At the r²SCAN level, a neutral strontium-on-indium antisite defect (SrIn) (site 3 of 4) in In$_9$Mg$_2$Sr (space group P4/mmm) (supercell of 24 atoms) shows a mean outward displacement of first-shell atoms from the defect site of 0.036 Å and a maximum host-atom displacement Δr$_{max}$ of 0.593 Å.
According to GGA-PBEsol, a neutral iridium-on-uranium antisite defect (IrU) in IrSnU (space group P$\bar{6}$2m) (supercell of 27 atoms) has a mean outward displacement of first-shell atoms from the defect site of 0.037 Å and a maximum host-atom displacement Δr$_{max}$ of 0.642 Å.
At the r²SCAN level, a neutral V-on-Al antisite in ZnVAlO4 (space group Imma) (28-atom cell) shows a mean outward displacement of first-shell atoms from the defect site of 0.089 Å and a maximum host-atom displacement Δr$_{max}$ of 0.093 Å.
According to r²SCAN, the neutral barium vacancy (VBa) in Dion–Jacobson layered perovskite Ba$_2$CsNb$_3$O$_{10}$ (supercell of 32 atoms) has a mean outward displacement of first-shell atoms from the defect site of -0.009 Å and a maximum host-atom displacement Δr$_{max}$ of 0.177 Å.
At the r²SCAN level, the neutral oxygen vacancy (VO) (site 1 of 3) in Mn$_4$O$_8$Sn (space group C2/m) (supercell of 26 atoms) (remark: not the ground state) shows a mean outward displacement of first-shell atoms from the defect site of -0.087 Å and a maximum host-atom displacement Δr$_{max}$ of 0.291 Å.
At the r²SCAN level, a neutral gallium-on-silver antisite defect (GaAg) in AgGa$_2$In (space group P4/mmm) (supercell of 32 atoms) shows a mean outward displacement of first-shell atoms from the defect site of 0.006 Å and a maximum host-atom displacement Δr$_{max}$ of 0.152 Å.
At the r²SCAN level, a neutral Al vacancy in ScV2AlO6 (space group R3) (40-atom cell) shows a mean outward displacement of first-shell atoms from the defect site of 0.224 Å and a maximum host-atom displacement Δr$_{max}$ of 0.287 Å.
According to r²SCAN, a neutral K vacancy in KBi2SbO6 (space group R3) (40-atom cell) has a mean outward displacement of first-shell atoms from the defect site of -0.034 Å and a maximum host-atom displacement Δr$_{max}$ of 0.392 Å.
According to r²SCAN, the neutral magnesium vacancy (VMg) (next to 12 Cu, 1 Mg and 3 Y) in Cu$_8$Mg$_3$Y (space group P1) (supercell of 36 atoms) has a mean outward displacement of first-shell atoms from the defect site of -0.008 Å and a maximum host-atom displacement Δr$_{max}$ of 0.353 Å.
According to GGA-PBEsol, a neutral silver-on-cobalt antisite defect (AgCo) (next to 3 Ag, 8 Co and 1 Cu) in AgCo$_6$Cu (space group C2/m) (supercell of 32 atoms) has a mean outward displacement of first-shell atoms from the defect site of 0.084 Å and a maximum host-atom displacement Δr$_{max}$ of 0.137 Å.
According to GGA-PBEsol, a neutral Ga-on-Al antisite in Ga3AlN4 (space group I-42m) (32-atom cell) has a mean outward displacement of first-shell atoms from the defect site of 0.046 Å and a maximum host-atom displacement Δr$_{max}$ of 0.046 Å.
At the r²SCAN level, a neutral scandium-on-ruthenium antisite defect (ScRu) in Al$_2$RuSc$_3$ (space group P4/mmm) (supercell of 24 atoms) shows a mean outward displacement of first-shell atoms from the defect site of 0.124 Å and a maximum host-atom displacement Δr$_{max}$ of 0.138 Å.
According to r²SCAN, a neutral silver-on-scandium antisite defect (AgSc) (next to 6 Ag, 4 Mg and 4 Sc) in Ag$_3$Mg$_2$Sc$_3$ (space group P$\bar{1}$) (supercell of 32 atoms) has a mean outward displacement of first-shell atoms from the defect site of -0.006 Å and a maximum host-atom displacement Δr$_{max}$ of 0.149 Å.
At the r²SCAN level, the neutral indium vacancy (VIn) in As$_2$InSr$_2$ (space group Cc) (supercell of 30 atoms) shows a mean outward displacement of first-shell atoms from the defect site of 0.058 Å and a maximum host-atom displacement Δr$_{max}$ of 0.552 Å.
According to r²SCAN, a neutral titanium-on-tantalum antisite defect (TiTa) in Al$_4$Co$_2$TaTi (space group P4mm) (supercell of 32 atoms) has a mean outward displacement of first-shell atoms from the defect site of -0.004 Å and a maximum host-atom displacement Δr$_{max}$ of 0.017 Å.
According to r²SCAN, a neutral hafnium-on-tin antisite defect (HfSn) in HfS$_8$Sn$_2$Zr (space group C2/m) (supercell of 24 atoms) has a mean outward displacement of first-shell atoms from the defect site of -0.023 Å and a maximum host-atom displacement Δr$_{max}$ of 0.075 Å.
At the r²SCAN level, the neutral aluminum vacancy (VAl) in AlAu$_2$Mn (space group P6$_3$/mmc) (supercell of 32 atoms) shows a mean outward displacement of first-shell atoms from the defect site of -0.014 Å and a maximum host-atom displacement Δr$_{max}$ of 0.058 Å.
According to GGA-PBEsol, a neutral Am vacancy in AmO2 (space group Fm-3m) (24-atom cell) has a mean outward displacement of first-shell atoms from the defect site of 0.257 Å and a maximum host-atom displacement Δr$_{max}$ of 0.257 Å.
According to GGA-PBEsol, the neutral oxygen vacancy (VO) in MnO$_2$ (manganese dioxide) (space group Pnnm) (supercell of 24 atoms) has a mean outward displacement of first-shell atoms from the defect site of 0.085 Å and a maximum host-atom displacement Δr$_{max}$ of 0.146 Å.
At the r²SCAN level, a neutral Cs-on-K antisite in CsK2ScP2O8 (space group P-3m1) (28-atom cell) shows a mean outward displacement of first-shell atoms from the defect site of 0.054 Å and a maximum host-atom displacement Δr$_{max}$ of 0.158 Å.
At the r²SCAN level, a neutral magnesium-on-nickel antisite defect (MgNi) in BMg$_2$Ni$_3$ (space group R$\bar{3}$m) (supercell of 24 atoms) shows a mean outward displacement of first-shell atoms from the defect site of 0.083 Å and a maximum host-atom displacement Δr$_{max}$ of 0.223 Å.
At the r²SCAN level, a neutral Ni vacancy (next to 2 Ni, 4 V and 6 Zr) in ZrVNi (space group Amm2) (36-atom cell) shows a mean outward displacement of first-shell atoms from the defect site of 0.002 Å and a maximum host-atom displacement Δr$_{max}$ of 0.172 Å.
According to r²SCAN, the neutral phosphorus vacancy (VP) (site 1 of 7) in Mo$_2$P$_7$Ta$_3$W$_2$ (space group P3m1) (supercell of 42 atoms) has a mean outward displacement of first-shell atoms from the defect site of 0.029 Å and a maximum host-atom displacement Δr$_{max}$ of 0.135 Å.
According to GGA-PBEsol, a neutral molybdenum-on-cobalt antisite defect (MoCo) (next to 6 Co, 1 Mo, 2 Ni and 3 Ti) in Co$_6$MoNi$_3$Ti$_2$ (space group R3m) (supercell of 36 atoms) has a mean outward displacement of first-shell atoms from the defect site of 0.054 Å and a maximum host-atom displacement Δr$_{max}$ of 0.134 Å.